Simulation summary

1. NH3* + F* → NH2* + HF* on δ-Ni2Si(100) (Ni termination, b < a < c): RPBE//rev-vdW-DF2 (remark: not checked against measurements) ΔE of reaction with adsorbates at infinite separation 1.03 eV
2. a-Al2O3 (7.2 OH/nm²), reaction O-H* + MoO2Cl2 → O-MoO2Cl* + HCl at a full inhibitor layer of bis(dimethylamino)dimethylsilane (bound by SiMe2(NMe2)2 + H* → SiC4H12N* + C2H7N; 1.8 per nm²), less one molecule per cell,, 10 Pa gas pressure, 1.11 nm² cell: transition-state theory on ωB97M-V//r2SCAN+rVV10 (remark: not checked against measurements; one patch of a glass that a learned potential made; the slab has a lower form; with estimated vibrations) Arrhenius activation energy of the reaction from the adsorbed state at 400 °C 0.82 eV, log k (base 10, k in s⁻¹) for the surface reaction from the adsorbed state at 400 °C 7.1, base-10 logarithm of the reverse rate coefficient in s⁻¹ at 400 °C 8.0, Arrhenius-form activation energy for release of the gaseous product from the surface at 400 °C 0.41 eV, 400 °C desorption rate constant of the gaseous product, as log10(k/s⁻¹) 12.5, log10 of the probability of reaction per gas-surface collision at 400 °C -0.5
3. Si3N4 on the polar faces of Al0.25Ga0.75N, N atom (bonded to 1 H at 1.01 Å and 2 Si at 1.68 to 1.72 Å; 3.6 Å from the defect's centre; 3.2 Å into the amorphous Si3N4 from the interface at the metal face (0001) of Al0.25Ga0.75N) at an N vacancy (charge +1; 3.4 Å into the amorphous Si3N4 from the interface at the metal face (0001) of Al0.25Ga0.75N) in a stack: HSE06 ΔSCF (remark: atoms' shifts narrowly missed their lab check; one small model of the interface) N 1s core-level shift relative to the same atom in the defect-free structure 0.31 eV
4. Si(100)-(2×1), with one H on each dimer atom, reaction Si-H* + Ru(cymene)(chd) → Si-Ru(chd)(cymene·H)* (Ru(cymene)(chd) = (1,3-cyclohexadiene)(p-cymene)ruthenium), 1.18 nm² cell: ωB97M-V//r2SCAN+rVV10 (remark: r2SCAN+rVV10 missed its lab check on barriers; a higher saddle may lie on the way; a lower path may exist) apparent activation energy relative to the separated reactants 0.59 eV